When orthorhombic NaNO2(110) surface (Imm2, #44) (15.2 Å slab) is calculated with revTPSS (remark: doubtful: it includes the strain energy of another functional's geometry), the surface energy is 0.08 J/m².
We ran PBEsol on tetragonal ordered Hf0.5Ti0.5N(110) surface (P4/mmm, #123) (6.6 Å slab) and found that its surface energy is 1.53 J/m².
We ran rev-vdW-DF2 on monoclinic ordered Hf0.5Ti0.5Si2(001) surface (C2/m, #12) (21.7 Å slab) (remark: doubtful: it includes the strain energy of another functional's geometry) and found that its surface energy is 1.75 J/m².
We ran r2SCAN on monoclinic Ag3In2BiO6(010) surface (C2/m, #12) (5.1 Å slab) (remark: doubtful: it includes the strain energy of another functional's geometry) and found that its surface energy is 0.97 J/m².
We ran r2SCAN on the (110) surface of RuIr (P4/mmm) (9.5 Å film) (remark: doubtful: it includes the strain energy of another functional's geometry) and found that its surface energy is 3.35 J/m².
We ran PET-OMat-S (machine-learned potential) on InN(11-20) surface (3.6 Å slab) and found that its surface energy is 1.06 J/m².
We ran PBEsol on the (100) surface of FeCoNi (I4mm) (3.7 Å film) and found that its surface energy is 2.74 J/m².
When the (11-20) surface of TaNbC2 (P-6m2) (6.1 Å film) is calculated with MACE-MPA-0 (machine-learned potential), the surface energy is 2.17 J/m².
We ran PET-OMat-S (machine-learned potential) on orthorhombic MgCoO2(100) surface (Pmn21, #31) (4.9 Å slab) (remark: not the ground state) and found that its surface energy is 1.15 J/m².
We ran PBE on tetragonal Hf2Ni2Al(100) surface (P4/mbm, #127) (10.5 Å slab) and found that its surface energy is 2.17 J/m².
When the (10-11) surface of hcp Rh (P63/mmc) (6.2 Å film) is calculated with PET-OMat-S (machine-learned potential), the surface energy is 2.12 J/m².
We ran r2SCAN on orthorhombic ScZrGa2Ge2(010) surface (Amm2, #38) (9.7 Å slab) and found that its surface energy is 1.25 J/m².